Within rev-vdW-DF2, CH2NH2(a) → CH2NH(a) + H(a) on the Pt(111) facet (remark: not checked against measurements) is found to have a reaction energy with each species adsorbed separately of 0.39 eV.